Calculated properties

crystal & symmetry & functional & remark & result \\
\hline
Ru2 Sc1 Ta1 & Pmma, No. 51 & r²SCAN & - & average atomic basin volume of scandium from Bader analysis 9.8 Å3; average atomic basin volume of tantalum from Bader analysis 13.4 Å3; average atomic basin volume of ruthenium from Bader analysis 20.4 Å3 \\
TaCoAu & Cmcm & r²SCAN & With all its spins parallel, the crystal lies 28 meV per spin above this order in r2SCAN, which is far more than in the model. So its spins don't follow the model, and none of these values can be relied on & average on-site plus induced spin moment μs per Co 0.91 μ_B \\
Ba3 Mn1 S6 Y1 & R-3c, No. 167 & r2SCAN+rVV10 & - & ρλ product along the least favorable axis 90.6 ×10⁻¹⁶ Ω m²; degree of spin polarization of the current 100 % \\
Cl4 Cs2 F2 Nb1 & C2/m, No. 12 & r2SCAN+rVV10 & - & volume per atom 28.4 Å³ per atom \\
Ag1 Pd1 Pt1 & P3m1, No. 156 & r²SCAN & - & ε″ (interband, 3 eV) 10; ε″ (interband, 5 eV) 4.8 \\
rubidium bichromate (Rb2Cr2O7) & C2/c, No. 15 & r²SCAN & - & bulk modulus B 20 GPa \\
Cs5TcO4F2 & Amm2 & r2SCAN+rVV10 & - & volume per atom 25.3 Å³ per atom \\
B4 Mo1 Nb2 Ti3 & Amm2, No. 38 & r²SCAN & - & C11 421 GPa; C12 126 GPa; C13 129 GPa; C22 455 GPa; C23 129 GPa; C33 404 GPa \\
gallium(III) antimonide-I & - & r2SCAN+rVV10 shifted to the HSE06 gap & - & coefficient of direct absorption for 589 nm light 14 per μm; ideal solar conversion efficiency of a 0.5 micron thick PV cell without phonon-assisted absorption 26.1 % \\
O13 Te6 Zn1 & R-3, No. 148 & r²SCAN & - & conduction-band effective mass parallel to the ab plane 3.6 m0; electron mass parallel to the c-axis 6.2 m0 \\
In3 Se1 & Cmmm, No. 65 & r2SCAN+rVV10 & - & R at λ = 450 nm 58 %; R at λ = 550 nm 51 %; R at λ = 633 nm 58 %; R at λ = 650 nm 60 % \\
P1 Rh1 Sr1 & P213, No. 198 & r²SCAN & - & bulk modulus B 95 GPa \\